First-principles data

tetragonal SnGe3Pb6 (space group I-4m2)
functional: HSE06
theoretical band gap: 0.0 eV